Computed values

Within r²SCAN, Y2Ag3BiSe6 (C2/m) is found to have a principal EFG component V_zz at the Y site of 1.50 ×10²¹ V/m², an EFG asymmetry parameter η at the Y site of 0.28, a principal EFG component V_zz at the Bi site of 4.47 ×10²¹ V/m², an EFG asymmetry parameter η at the Bi site of 0.46, a Bi quadrupolar coupling constant C_Q (absolute value) of 45.6 MHz and a frequency of the uppermost Bi NQR line of 7.47 MHz. Al2Ga2Ca2Ba (No. 166) was studied in r²SCAN, where its CIE L* equals 80, its a* value equals -2, its CIELAB yellow-blue coordinate b* equals 2 and its CIELAB chroma equals 3. Within r²SCAN, BaSr5Zn6 (Cmmm) is found to have a stiffness matrix element C44 of 19.8 GPa, a stiffness matrix element C55 of 19.9 GPa and a stiffness matrix element C66 of 15.0 GPa. Within r²SCAN, coulsellite (AlMg3CaNa3F14) is found to have a principal EFG component V_zz at the Al site of 0.069 ×10²¹ V/m², an EFG asymmetry parameter η at the Al site of 0.00, an Al quadrupolar coupling constant C_Q (absolute value) of 0.246 MHz and a frequency of the uppermost Al NQR line of 0.074 MHz. Th3AgC (Cmcm) was studied in r²SCAN, where its formation enthalpy equals -0.24 eV/atom. Ir4MgY2Si3 (No. 115) was studied in r²SCAN, where its ρλ along the worst axis equals 17.1 ×10⁻¹⁶ Ω m². Within r²SCAN, InCu3Ca2 (No. 69) is found to have a Ca 3d partial density of states at the Fermi level per eV per Ca atom of 0.48, a Cu 3d partial density of states at the Fermi level per eV per Cu atom of 0.099, an In 5s partial density of states at the Fermi level per eV per In atom of 0.056 and an In 5p partial density of states at the Fermi level per eV per In atom of 1.19. Within r²SCAN, Ca2HgOsO6 (R3) is found to have an Os spin moment magnitude (with SOC) of 0.66 μ_B.